{"compound": "Mo(110)-(2×1)-O (θ = 1/2, 3-fold hollow sites)", "system": "surface Mo atom (bonded to 2 O and 10 Mo, and to Cl of the adsorbate; 1.1 Å below the adsorbate-free surface's top heavy atom) beside intact adsorbed TiCl4, θ = 0.89 nm⁻²", "method": "RPBE ΔSCF on r2SCAN+rVV10 geometries", "remark": "its lab check passed, but had no case like this; partly dissociated, with a bond stretched by over 18%; at best metastable, as a reacted form is lower", "Mo 3d5/2 core-level binding energy relative to EF (calibrated against one experimental peak) [eV]": 228.23, "Mo 3d5/2 chemical shift referenced to the substrate's own Mo 3d5/2 line [eV]": 0.34}
{"compound": "α-cristobalite SiO2(101) with 4.9 single silanols per nm²", "system": "Mo atom (bonded to O and 4 Cl, and to O of the surface) of intact adsorbed MoOCl4, coverage 0.61 per nm²", "method": "r2SCAN ΔSCF on r2SCAN+rVV10 geometries", "remark": "its lab check passed, but had no case like this; its calibration, in a metal, may not carry over; less sure, as electrons probably drifted into a level that the hole pulls down; functionals disagree widely; less sure for a transition metal in a compound", "Mo 3d5/2 XPS binding energy referred to the vacuum level of the surface before adsorption and calibrated to a single measured peak [eV]": 239.14}
{"compound": "Si(100)-(2×1), with one OH and one H on each dimer, and every OH on the same side of the row", "system": "Mo atom (in MoO2; bonded to 2 O, and to 2 O of the surface) of the adsorbed product of the step O-H* + O-MoO2Cl* → (O)2MoO2* + HCl (earlier: MoO2Cl2 binds at O-H and loses Cl as HCl), coverage 0.85 per nm²", "method": "r2SCAN ΔSCF on r2SCAN+rVV10 geometries", "remark": "its lab check passed, but had no case like this; its calibration, in a metal, may not carry over; the product may have lower forms; less sure, as electrons probably drifted into a level that the hole pulls down; functionals disagree widely; less sure for a transition metal in a compound", "Mo 3d5/2 XPS binding energy referred to the vacuum level of the surface before adsorption and calibrated to a single measured peak [eV]": 236.13}
{"compound": "bare (0001) surface of α-Al₂O₃", "system": "Mo atom (in Cl4Mo; bonded to 4 Cl, and to 3 O of the surface) of the adsorbed product of the step MoCl5 → MoCl4* + Cl*, θ = 0.73 nm⁻²", "method": "HSE06 ΔSCF on r2SCAN+rVV10 geometries", "remark": "its lab check passed, but had no case like this; its calibration, in a metal, may not carry over; the product may have lower forms; less sure, as electrons probably drifted into a level that the hole pulls down; about the mean of a spin-split line; functionals disagree widely; less sure for a transition metal in a compound", "Mo 3d5/2 XPS binding energy referred to the vacuum level of the surface before adsorption and calibrated to a single measured peak [eV]": 237.64}